Q: What does MEAM (force field) give for PtNi4 (I4/m) (-1.5% uniaxial strain along [110])?
A: The minimum optical phonon frequency ω_min at the Γ point (imaginary modes negative) is 166.7 1/cm.

Q: What does LDA give for tetragonal BiSbTl2 (I-42d, no. 122)?
A: The minimum optical phonon frequency ω_min at the Γ point (imaginary modes negative) is 12.29 1/cm.